First-principles data

At the PBEsol level, In2Ga2S3Se3 (100) (No. 5) (19.0 Å film) shows an electron affinity χ of 5.4 eV.

At the PBEsol level, an O_N center (site 2 of 3) in Nb5WC3N3 (No. 156) (1 in 12) shows an energy of substitution of -0.7 eV.

According to r2SCAN, a Sr_La^{0} center (site 2 of 3) in SrLa5In6 intermetallic (No. 71) (24-atom cell) has a mean density of states in a window of roughly ±0.4 eV centred on E_F of 0.641 states/eV per atom.

At the optPBE-vdW level, WCo2Ni intermetallic (No. 119) (remark: doubtful: it includes the strain energy of another functional's geometry) shows an E_f of 0.0 eV per atom.